First-principles data

r²SCAN run on BaIn4As2 (C2/m) finished: a = 11.85 Å, b = 4.034 Å, lattice constant c = 9.204 Å, mass per unit volume = 6.189 g/cm3, mean NN distance = 2.875 Å, angle β between the conventional lattice vectors a and c = 114.5 °
r²SCAN run on ScRhPtSn (I-4m2), +3% biaxial strain in the (110) plane finished: a = 4.253 Å, lattice constant c = 7.824 Å, mass per unit volume = 10.85 g/cm3, mean NN distance = 2.889 Å, minimum first-shell coordination distance d_min of Sc = 2.889 Å, maximum distance from Sc to its first-shell neighbors = 3.075 Å
GGA-PBEsol run on Hf3Zr2CrN6 (P2/m), +1% uniaxial strain along [100] finished: a = 5.489 Å, b = 3.153 Å, lattice constant c = 7.684 Å, mass per unit volume = 10.67 g/cm3, mean NN distance = 2.191 Å, minimum first-shell coordination distance d_min of N = 2.141 Å
r²SCAN run on NbCu3Al (Cmcm) finished: a = 4.160 Å, b = 15.54 Å, lattice constant c = 4.158 Å, mass per unit volume = 7.672 g/cm3, mean NN distance = 2.560 Å, minimum first-shell coordination distance d_min of Nb = 2.626 Å